Formula; Symmetry; System; Functional; Remark; Result
NpPd₇; Fm-3m, No. 225; (111) face; DFT-PBEsol; -; surface energy per unit area 1.56 J/m²
RaHo₂PdO₅; P4/mbm, No. 127; -; DFT-HSE06; 4f levels left out; theoretical E_gap 3.75 eV